Simulation summary

TiWCN (P3), neutral Ti vacancy (site 3 of 3), 36-atom cell by HSE06 hybrid DFT => density of states within about 0.4 eV of the Fermi energy 0.292 states/eV per atom
Mn4CrSe8 (R-3m), neutral Se monovacancy (3-fold site), 26-atom simulation cell by DFT (PBEsol) => density of states within about 0.4 eV of the Fermi energy 0.625 states/eV per atom, spin polarisation in the vicinity of the Fermi level -16.45 %, net spin magnetic moment per cell 34.2 Bohr magnetons, largest on-site spin moment 3.925 Bohr magnetons
Ti3AlC (Cmcm), Si replacing C, sublattice concentration 1/6 by r2SCAN meta-GGA => density of states within about 0.4 eV of the Fermi energy 0.627 states/eV per atom
Ca2PdAgP2 (Amm2) by r2SCAN meta-GGA => density of states within about 0.4 eV of the Fermi energy 0.279 states/eV per atom
Heusler TiCo2Sn, Mo replacing Ti, 25% Mo substitution by r2SCAN meta-GGA => density of states within about 0.4 eV of the Fermi energy 0.270 states/eV per atom, spin polarisation in the vicinity of the Fermi level 96.34 %, net spin magnetic moment per cell 10 Bohr magnetons, largest on-site spin moment 1.275 Bohr magnetons
Ir2RhGa4 (I4/mmm), neutral Ga-on-Rh antisite, 28-atom cell by r2SCAN meta-GGA => density of states within about 0.4 eV of the Fermi energy 0.390 states/eV per atom
W2Ru3Ir3 (Pm), Ag replacing Ir (site 3 of 3), sublattice concentration 1/12 by HSE06 hybrid DFT => density of states within about 0.4 eV of the Fermi energy 0.312 states/eV per atom
Y8CuTe4Se3 (R-3m), Br replacing Se, sublattice concentration 1/6 by MS0 => density of states within about 0.4 eV of the Fermi energy 0.459 states/eV per atom